{"formula": "cubic Na8SeS3", "sg": "Pm-3m, no. 221", "xc": "PET-OMAD-S (machine-learned potential)", "S-wave velocity of the polycrystalline material [km/s]": 2.740, "ΘD (elastic) [K]": 315.9}
{"formula": "CsBrF2", "sg": "R-3m", "case": "+1.5% biaxial strain in the (0001) plane", "xc": "RS-DDH", "theoretical minimum vertical band gap [eV]": 6.951}
{"formula": "monoclinic AlYO3", "sg": "P2_1/m, no. 11", "xc": "DFT-PBEsol", "theoretical Eg [eV]": 4.34}
{"formula": "tetragonal NaScBa2O4", "sg": "P4/mmm, no. 123", "xc": "DFT-PBEsol", "remark": "without LO-TO splitting", "ω_max(Γ) [cm-1]": 544}
{"formula": "rhombohedral Hg3MgSeTe3", "sg": "R3m, no. 160", "case": "(0001) plane strained biaxially by +1.6%, remaining dimensions unchanged", "xc": "DFT-r2SCAN", "lowest zone-centre optic mode frequency (negative when imaginary) [cm-1]": 16.79}
{"formula": "orthorhombic GaY3Se2", "sg": "Immm, no. 71", "case": "-1% (001) biaxial strain", "xc": "DFT-HSE06", "DOS within ~0.2 eV of EF [states/eV per atom]": 0.159, "strain energy per atom [meV atom⁻¹]": 2.203, "half-trace of the in-plane stress tensor (compression negative) [GPa]": -1.434}
{"formula": "Pd2In3", "sg": "P-3m1", "xc": "BLYP", "volume [Å3/atom]": 22.9}
{"formula": "Si3Se4", "sg": "Pbam", "xc": "DFT (LDA)", "remark": "doubtful: it relaxed to a cell whose proportions differ from the given one's by over 8%", "volume [Å3/atom]": 20.0}